First-principles data

PBEsol on r2SCAN geometries predicts that an extra Na atom in amorphous Ta4N5 (relaxed from the largest voids, mean over sites) (remark: the same calculation in r2SCAN missed its lab check; a learned potential made the glass; the glass settled further at some sites; single hops understate the barrier to diffusion) has a lowest barrier for a single hop of 1.98 eV and a transition-state solution energy for the easiest hop, relative to bulk sodium of 2.01 eV.